[r2SCAN+rVV10//rev-vdW-DF2] SiI2N(CH3)2 adsorbed on Si-terminated TiSi(210) (axes b < c < a) (remark: the same calculation in rev-vdW-DF2 missed its lab check; some starts fell apart, so it may be short-lived): formation energy with respect to gaseous CH4, NH3, SiH4, HI and H2 = -1.93 eV
[RPBE//rev-vdW-DF2] SiHBr on the (321) surface of molybdenum (remark: the same calculation in rev-vdW-DF2 missed its lab check; some starts fell apart, so it may be short-lived): E_form (ref. SiH4(g), HBr(g), H2(g)) = -2.51 eV
[r2SCAN+rVV10//rev-vdW-DF2] NiCp adsorbed on Al/Ni-terminated NiAl(110) precovered with 2.1 I per nm², in-plane cell area 0.94 nm² (remark: the same calculation in rev-vdW-DF2 missed its lab check on clean surfaces): formation energy E_f with respect to solid nickel and gaseous CH4 and H2 = 5.51 eV, change in adsorbate binding energy from the clean surface (positive = weakened, negative = strengthened) = -0.11 eV
[RPBE//rev-vdW-DF2] MoN(PF3)3 adsorbed on the Mo/N-terminated (001) surface of β-Mo2N (remark: the same calculation in rev-vdW-DF2 missed its lab check; the program warned about an electronic state): ΔE_f (vs. Mo(s), HF(g), PH3(g), NH3(g), H2(g)) = -3.74 eV
[HISS] interstitial Cl in amorphous In-Zn oxide (In:Zn = 1:1), mean over sites, Fermi level at the conduction band minimum, against ½Cl2 (remark: a learned potential made the glass; not checked against measurements): energy required to form the defect in charge state -1 = -0.89 eV
[DFT-HSE06] N on O's site in amorphous InGaZnO4 of low density (5.24 g/cm³), at an O site originally bonded to Ga at 1.91 Å, Zn at 1.95 Å, In at 2.17 Å, Fermi level at the conduction band minimum, against ½N2 and ½O2 (remark: a learned potential made the glass; not checked against measurements, and a related check on crystals missed; one site in one model): energy required to form the defect in charge state +1 = 6.25 eV, energy required to form the defect in charge state -1 = 3.31 eV
[optB88-vdW//rev-vdW-DF2] N(CH3)2 adsorbed on the TiSi2 (131) facet terminated by silicon and titanium (C54 structure, a axis shortest, c axis longest) (remark: the same calculation in rev-vdW-DF2 missed its lab check): E_form (ref. CH4(g), NH3(g), H2(g)) = 0.57 eV
[r2SCAN+rVV10//rev-vdW-DF2] SiCl2SiCl3 adsorbed on Si-terminated ZrSi2(021) (axes c < a < b) (remark: the same calculation in rev-vdW-DF2 missed its lab check): E_form (ref. HCl(g), SiH4(g), H2(g)) = -5.42 eV
[DD-PBE0] F_O in amorphous In-Ga-Zn-O (In:Ga:Zn = 1:1:2), O site, d(O–Ga) = 1.86, 1.88 Å and d(O–Zn) = 1.99 Å in the pristine structure, E_F = E_CBM, chemical potentials from ½F2 and ½O2 (remark: a learned potential made the glass; not checked against measurements; one site in one model; the ion has left its site, so it's more like an interstitial near a neutral vacancy; includes a lasting rearrangement of the glass): energy required to form the defect in charge state -1 = 0.08 eV
[DFT-r2SCAN] N_O in amorphous In-Ga-Zn-O (In:Ga:Zn = 3:1:2), fourfold-coordinated O site, originally 1.88 Å from Ga, 1.98 Å from Zn, 2.11 and 2.27 Å from two In, Fermi level at the bottom of the conduction band, ½N2 and ½O2 as references (remark: a learned potential made the glass; not checked against measurements, and a related check on crystals missed; a single hole may be bound too weakly; one site in one model; may include the glass's own relaxation; a lower form of another sort isn't counted): energy required to form the defect in charge state 0 = 4.76 eV
[DFT-HSE06] O at an interstitial site in amorphous In-Ga oxide (In:Ga = 1:2 at. ratio), at a site where it rests at charge 0 as a peroxide ion, with O bonded to Ga at 1.82 Å, and O bonded to Ga at 1.81 Å, Ga at 2.22 Å, Fermi level at the conduction band minimum, against ½O2 (remark: a learned potential made the glass; not checked against measurements, and a related check on crystals missed; a single hole may be bound too weakly; one site in one model; includes a lasting rearrangement of the glass; a lower form of another sort isn't counted): energy required to form the defect in charge state -1 = 0.45 eV
[DFT-HSE06] oxygen vacancy in amorphous mixed Ga–Zn oxide, metal ratio Ga:Zn = 5:1, mean over 20 sites with 3 Ga around the O site, Fermi level at the conduction band minimum, against ½O2 (remark: a learned potential made the glass; not checked against measurements): energy required to form the defect in charge state 0 = 3.81 eV
[RPBE//rev-vdW-DF2] CH3CC on Si-terminated TaSi2(10-12) (remark: the same calculation in rev-vdW-DF2 missed its lab check): ΔE_form (ref. CH4(g) and H2(g)) = 3.60 eV
[DFT-HSE06] H interstitial near where Al2O3 meets the (0001) face of Al0.25Ga0.75N, 1.2 Å into the amorphous Al2O3 from interface 1, the Ga face, (0001), of Al0.25Ga0.75N against Al2O3, bonded to 1 O at charge +1, bonded to 1 Al at charge -1, Fermi level at the VBM of Al0.25Ga0.75N, against H2 molecules (remark: one site in one model; its depth differs with its charge; not checked against measurements): formation energy of the -1 charge state = 4.40 eV
[rev-vdW-DF2] CH2NC(CH3)NC on the (10-15) surface of ruthenium (remark: this method missed its lab check): E_form (ref. CH4(g), NH3(g), H2(g)) = 3.40 eV
[HISS] Si vacancy near the interface of HfO2/SiO2 on Si0.75Ge0.25(001) strained to Si, 7.3 Å into the Si0.75Ge0.25 from interface 1, the upper (001) face of Si0.75Ge0.25 against SiO2, at a site bonded to 2 Ge + 2 Si, Fermi level at the VBM of Si0.75Ge0.25, against Si (remark: one site in one model; not converged with the cell's size; not checked against measurements): formation energy of the 0 charge state = 3.93 eV, formation energy of the -1 charge state = 4.64 eV, formation energy of the -2 charge state = 5.70 eV
[DFT-HSE06] intact O2 molecule in the interstitial space of amorphous In–Ga–Zn oxide (In/Ga/Zn = 1/2/1), at a site beside a void where it rests at charge 0 as a triplet O2 molecule, with O bonded to In at 2.59 Å, and O bonded to In at 2.45 Å, Fermi level at the conduction band minimum, against O2 gas (remark: a learned potential made the glass; not checked against measurements, and a related check on crystals missed; without dispersion; one site in one model; includes a lasting rearrangement of the glass): energy required to form the defect in charge state -1 = -0.66 eV
[r2SCAN+rVV10//rev-vdW-DF2] Ti(CH3CH(CH2)CH3)Cl3 adsorbed on Al-terminated γ-TiAl(110) (remark: the same calculation in rev-vdW-DF2 missed its lab check; the slab's lower magnetic state isn't used): formation energy referenced to solid Ti and gas-phase CH4, HCl and H2 = -3.51 eV
[DFT-r2SCAN] N dopant at the O site of amorphous Ga-Zn-O with cation ratio Ga:Zn = 1:2, O site initially coordinated by four Zn (1.96, 1.97, 1.99, 2.00 Å), Fermi level at the CBM, chemical potentials from ½N2 and ½O2 (remark: a learned potential made the glass; not checked against measurements, and a related check on crystals missed; one site in one model; the holes would rather be in the valence band): energy required to form the defect in charge state +1 = 6.44 eV
[r2SCAN+rVV10//rev-vdW-DF2] RuO on RuAl(100) with Al termination and an O precoverage of 20.5 per nm², in-plane cell area 1.07 nm² (remark: the same calculation in rev-vdW-DF2 missed its lab check on clean surfaces; the surface itself rearranges; the layer rearranges into a higher form than its reference, and a lower one may exist; the layer has a lower arrangement that the search missed; may include a further rebuilding of the surface): formation energy E_f with respect to solid ruthenium and gaseous H2O and H2 = 0.82 eV, change in adsorbate binding energy from the clean surface (positive = weakened, negative = strengthened) = -0.27 eV
[optB88-vdW//rev-vdW-DF2] CH2NH2 adsorbed on Al-terminated Al3Ta(110) (remark: the same calculation in rev-vdW-DF2 missed its lab check): E_form (ref. CH4(g), NH3(g), H2(g)) = 0.25 eV
[RPBE//rev-vdW-DF2] CCCCC on MnP-type RhSi(011), Si-terminated, in the b < a < c axis setting (remark: the same calculation in rev-vdW-DF2 missed its lab check): ΔE_form (ref. CH4(g) and H2(g)) = 11.53 eV
[DFT-r2SCAN] oxygen vacancy near the interface of silicon (001) with HfO2, 6.5 Å into the amorphous HfO2 from interface 1, the upper (001) face of Si against HfO2, at a site bonded to 3 Hf, Fermi level at the VBM of Si, against O2 molecules (remark: one site in one model; not checked against measurements): formation energy of the +1 charge state = 5.05 eV, formation energy of the 0 charge state = 6.19 eV
[r2SCAN+rVV10//rev-vdW-DF2] SiH2N(C(CH3)(NCH3))(CH3) on Ni(111) (remark: the same calculation in rev-vdW-DF2 missed its lab check): formation energy w.r.t. CH4(g) + NH3(g) + SiH4(g) + H2(g) = 1.98 eV